First-principles data

the reaction HCHO* → CH2* + O* on Ir(111) precovered with 1.9 (MeCp) per nm² (1.61 nm² cell) was studied in optB88-vdW//rev-vdW-DF2 (remark: the same calculation in rev-vdW-DF2 missed its lab check on clean surfaces' barriers), where its forward activation barrier from the adsorbed reactant equals 0.99 eV. CHCO* dissociation into CH* and CO* on Rh(100) was studied in optB88-vdW//rev-vdW-DF2 (remark: the same calculation in rev-vdW-DF2 missed its lab check), where its forward activation barrier from the adsorbed reactant equals 0.36 eV. Within rev-vdW-DF2, Al(CH₃)₃Cl* dissociation into Al(CH₃)₂Cl* and CH₃* on Ru(0001) (remark: this method missed its lab check; a bond is so stretched that an adsorbate may be little more than its pieces; the top lies below the separated reactants or products) is found to have a forward activation barrier from the adsorbed reactant of 0.10 eV. the reaction Mo(CH2CHCH2)Cp(CO)2* → Mo(CH2CHCH2)Cp(CO)* + CO* on Mo(110) precovered with 9.1 NH per nm² (lateral cell area: 1.75 nm²) was studied in optB88-vdW//rev-vdW-DF2 (remark: the same calculation in rev-vdW-DF2 missed its lab check on clean surfaces' barriers; the layer has a lower arrangement that the search missed), where its forward activation barrier from the adsorbed reactant equals 1.09 eV, its TS energy vs. gas-phase reactant equals -1.61 eV and its ΔE_TS relative to the clean surface (gas-phase reference for both) equals 2.90 eV. Within optB88-vdW//rev-vdW-DF2, the reaction Al(N(CH3)2)(dmap)* → Al(dmap)* + N(CH3)2* on Al-terminated Ni2Al3(10-11) (dmap: 1-dimethylamino-2-propoxide) (remark: the same calculation in rev-vdW-DF2 missed its lab check) is found to have a forward activation barrier from the adsorbed reactant of 1.08 eV. the reaction HfCpNCl* → HfCpN* + Cl* on Hf/N-terminated HfN(100) was studied in RPBE//rev-vdW-DF2, where its forward activation barrier from the adsorbed reactant equals 0.77 eV. Within optB88-vdW//rev-vdW-DF2, the reaction Al(N(CH3)2)(Me-amd)* → Al(N(CH3)2)* + Me-amd* on Al/Cu-terminated θ-CuAl2(101) (Me-amd: N,N'-dimethylacetamidinate) (remark: the same calculation in rev-vdW-DF2 missed its lab check; the saddle has no imaginary mode on a rigid slab) is found to have a forward activation barrier from the adsorbed reactant of 1.03 eV. the decomposition of Ni(PF₃)₄* to Ni(PF₃)₃* + PF₃* on CH₃CH(CH₂)CH₃-covered Al/Ni-terminated NiAl(110) at 1.8 CH₃CH(CH₂)CH₃/nm² (lateral cell area: 1.64 nm²) was studied in optB88-vdW//rev-vdW-DF2 (remark: the same calculation in rev-vdW-DF2 missed its lab check on clean surfaces' barriers; only an estimate, as no saddle converged), where its forward activation barrier from the adsorbed reactant equals 1.36 eV, its TS energy vs. gas-phase reactant equals 0.43 eV and its ΔE_TS relative to the clean surface (gas-phase reference for both) equals -0.14 eV. the surface dissociation step CH₃Cl* + * → CH₃* + Cl* on Al/Ru-terminated RuAl(110) was studied in RPBE//rev-vdW-DF2, where its forward activation barrier from the adsorbed reactant equals 0.79 eV and its TS energy vs. gas-phase reactant equals 0.69 eV.